DFT results

crystal  symmetry  method  result
ZnNaAs  No. 129  r²SCAN  incompressibility 44 GPa
Fe6O5F7  No. 1  HSE06  maximum absolute local magnetic moment on Fe (atomic-sphere integration) 4.00 Bohr magnetons; maximum absolute local magnetic moment on O (atomic-sphere integration) 0.24 Bohr magnetons
LuMoO4Br  P-1  r²SCAN  n(Lu 5d) per atom summed over filled states 1.2; Lu 5d-band center vs. VBM (occupied states) -3.86 eV; n(Lu 4f) per atom summed over filled states 14; Lu 4f-band center vs. VBM (occupied states) -3.40 eV; n(Mo 4d) per atom summed over filled states 3.4; Mo 4d-band center vs. VBM (occupied states) -5.42 eV
Pt6CoV  No. 123  r²SCAN  vanadium electric field gradient (Vzz) 1.73 ×10²¹ V/m²; V-site field-gradient asymmetry parameter 0.95; absolute value of the nuclear quadrupole coupling constant of vanadium 2.17 MHz; position of the highest-frequency peak in the vanadium NQR spectrum 0.421 MHz; cobalt electric field gradient (Vzz) 4.55 ×10²¹ V/m²; Co-site field-gradient asymmetry parameter 0.00
Ag2RbCs3F9  No. 164  r2SCAN shifted to the HSE06 gap  computed absorption onset relative to the band gap 0.05 eV; direct absorption onset at α = 10 μm⁻¹ 1.13 eV; photovoltaic efficiency limit of a 0.5 μm film from direct optical transitions 28.9 %
ThBa3Se7  No. 44  r2SCAN+rVV10  average Bader charge of Ba 1.44 e; average Bader charge of Th 2.23 e; average Bader charge of Se -0.94 e
AlCo6Y12  No. 204  r²SCAN  ΔEf -0.11 eV per atom
ScNiAl4  Cmcm  r²SCAN  elastic constant C44 60.5 GPa; elastic constant C55 86.6 GPa; elastic constant C66 74.4 GPa